Computed values

Calculations on LiAgPb2I6 [R3] with SCAN (remark: doubtful) yield a hole eff. mass (directional harmonic avg.) of 1.797 m₀.
Calculations on MgIn2GeN4 [I-42m, tetragonal] with r2SCAN yield a hole eff. mass (directional harmonic avg.) of 0.338 m₀.
With r2SCAN, we obtain for ordered PbSe0.8Te0.2 [R-3m, rhombohedral] (remark: doubtful) a hole eff. mass (directional harmonic avg.) of 0.138 m₀.
With PBEsol, we obtain for LiBSnO4 [I-4, tetragonal] (remark: doubtful) a hole eff. mass (directional harmonic avg.) of 2.626 m₀.
Calculations on KHfO3 [C2/m, monoclinic] with HSEsol+SOC (remark: doubtful) yield a hole eff. mass (directional harmonic avg.) of 2.899 m₀.
Calculations on CsLi2SeCl [I4mm, tetragonal] with r2SCAN (remark: doubtful) yield a hole eff. mass (directional harmonic avg.) of 1.983 m₀.
Calculations on NaIn3Sb2Te2 [P-4m2, tetragonal] with r²SCAN+SOC (remark: doubtful: the gap is so narrow that the bands may be inverted) yield a hole eff. mass (directional harmonic avg.) of 0.116 m₀.
Calculations on ordered Sr0.5Ca0.5Se2 [P2/c, monoclinic] with r2SCAN yield a hole eff. mass (directional harmonic avg.) of 0.538 m₀.